Computed values

crystal & space group & functional & N(E$_F$) [per eV per atom] \\
\hline
FeNi$_4$Rh$_4$ & I4/mmm, No. 139 & r2SCAN & 1.00 \\